Simulation summary

## ZrMnCoSi₂ [No. 119]
r²SCAN results
states at the Fermi level per eV per atom of its element (Zr 4d): 0.53
states at the Fermi level per eV per atom of its element (Mn 3d): 0.35
states at the Fermi level per eV per atom of its element (Co 3d): 0.45
states at the Fermi level per eV per atom of its element (Si 3p): 0.11

## Cr2ZrO7 [Pnnm]
r2SCAN+U results
states at the Fermi level per eV per atom of its element (Cr 3d): 0.26
states at the Fermi level per eV per atom of its element (Zr 4d): 0.030
states at the Fermi level per eV per atom of its element (O 2p): 0.075

## Ba₃Ag₄Bi₄ [No. 71]
r2SCAN+rVV10 results
states at the Fermi level per eV per atom of its element (Ba 5d): 0.14
states at the Fermi level per eV per atom of its element (Ag 4d): 0.031
states at the Fermi level per eV per atom of its element (Bi 6s): 0.010
states at the Fermi level per eV per atom of its element (Bi 6p): 0.26

## Sr₂TiPt₄Ge₃ [No. 115]
r²SCAN results
states at the Fermi level per eV per atom of its element (Sr 4d): 0.35
states at the Fermi level per eV per atom of its element (Ti 3d): 0.98
states at the Fermi level per eV per atom of its element (Pt 5d): 0.26
states at the Fermi level per eV per atom of its element (Ge 4s): 0.036
states at the Fermi level per eV per atom of its element (Ge 4p): 0.40

## La₄GaBiN [No. 63]
r2SCAN+rVV10 results
states at the Fermi level per eV per atom of its element (N 2p): 0.086

## Ba3Mn2S7 [I4/mmm]
r²SCAN results
states at the Fermi level per eV per atom of its element (Ba 5d): 0.057
states at the Fermi level per eV per atom of its element (Mn 3d): 0.15
states at the Fermi level per eV per atom of its element (S 3p): 0.57

## PdPt3Zn7 [Cmcm]
r²SCAN results
states at the Fermi level per eV per atom of its element (Pd 4d): 0.15
states at the Fermi level per eV per atom of its element (Pt 5d): 0.17
states at the Fermi level per eV per atom of its element (Zn 3d): 0.007

## TiRu₄Si₃ [No. 47]
r²SCAN results
states at the Fermi level per eV per atom of its element (Ti 3d): 0.29
states at the Fermi level per eV per atom of its element (Ru 4d): 0.11
states at the Fermi level per eV per atom of its element (Si 3p): 0.040

## Pd₂CuAu₄ [No. 12]
r²SCAN results
states at the Fermi level per eV per atom of its element (Pd 4d): 0.28
states at the Fermi level per eV per atom of its element (Cu 3d): 0.10
states at the Fermi level per eV per atom of its element (Au 5d): 0.080

## Sc₃TiCo₈ [No. 160]
r²SCAN results
states at the Fermi level per eV per atom of its element (Sc 3d): 0.48
states at the Fermi level per eV per atom of its element (Ti 3d): 0.98
states at the Fermi level per eV per atom of its element (Co 3d): 0.95

## Mg₃Ta₂Al₁₈ [No. 227]
r²SCAN results
states at the Fermi level per eV per atom of its element (Ta 5d): 0.52
states at the Fermi level per eV per atom of its element (Al 3p): 0.23

## Ba₂SrPt₉ [No. 166]
r²SCAN results
states at the Fermi level per eV per atom of its element (Ba 5d): 0.14
states at the Fermi level per eV per atom of its element (Sr 4d): 0.10
states at the Fermi level per eV per atom of its element (Pt 5d): 0.63

## Fe₄Ni₅Rh₂ [No. 2]
r²SCAN results
states at the Fermi level per eV per atom of its element (Fe 3d): 0.56
states at the Fermi level per eV per atom of its element (Ni 3d): 0.65
states at the Fermi level per eV per atom of its element (Rh 4d): 0.63

## manganese monogermanide [No. 191]
r²SCAN results
states at the Fermi level per eV per atom of its element (Mn 3d): 0.43
states at the Fermi level per eV per atom of its element (Ge 4s): 0.010
states at the Fermi level per eV per atom of its element (Ge 4p): 0.14

## Gd₂AlGe₆ [No. 12]
r²SCAN results
states at the Fermi level per eV per atom of its element (Gd 5d): 0.38
states at the Fermi level per eV per atom of its element (Gd 4f): 0.061
states at the Fermi level per eV per atom of its element (Al 3p): 0.064
states at the Fermi level per eV per atom of its element (Ge 4s): 0.042
states at the Fermi level per eV per atom of its element (Ge 4p): 0.16

## Ti₂Pd₃Pt [No. 65]
r²SCAN results
states at the Fermi level per eV per atom of its element (Ti 3d): 0.86
states at the Fermi level per eV per atom of its element (Pd 4d): 0.17
states at the Fermi level per eV per atom of its element (Pt 5d): 0.18